Calculated properties

At the PBE+D3(BJ) level, chlorine-site sulfur in TaAsCl in #187 (1 in 8) shows a length of lattice vector a of 3.105 Å, a c-axis length of 13.84 Å, an average nearest-neighbor distance at the 3-coordinate dopant site of 2.436 Å and an atomic volume change ΔΩ/Ω<sub>0</sub> of -0.426 %. According to PBE, Ga substituting for Sb in TiSb2 in I4/mcm (1 in 16) (remark: doubtful: it includes the strain energy of another functional's geometry) has a substitution energy E<sub>sub</sub> of 0.4 eV. According to BLYP, a (100) slab of ZrPtSi<sub>2</sub> in #31 (4.1 Å film) has a density of states within about 0.2 eV of the Fermi energy of 0.492 states/eV per atom. At the PBE level, a (010) slab of ordered GaP<sub>0.25</sub>As<sub>0.5</sub>Sb<sub>0.25</sub> in #8 (4.1 Å film) shows a surface energy of 0.4 J/m^2. At the PBE level, a (110) slab of B2 ScCu in #221 (9.2 Å film) shows a workfunction of 3.5 eV. According to LDA, niobium-site aluminum in columbium carbide in #216 (1 in 16) has a density of states within about 0.4 eV of the Fermi energy of 0.497 states/eV per atom. At the PW91 level, a (111) slab of elemental iron (about 8 Å thick, with Ni for the outermost Fe) shows a workfunction of 4.5 eV. At the PBE level, a (11-20) slab of ordered Mg<sub>0.5</sub>Zn<sub>0.5</sub>O in #166 (4.6 Å film) shows an electron affinity of 4.1 eV.